{"compound": "wurtzite aluminum nitride", "space_group": "P6_3mc", "system": "sheared by +1.12% between the [11-20] and [1-100] axes", "method": "WC", "calculated band gap [eV]": 4.18, "expt.": "unstrained AlN (P63mc): band gap = 6.28 eV"}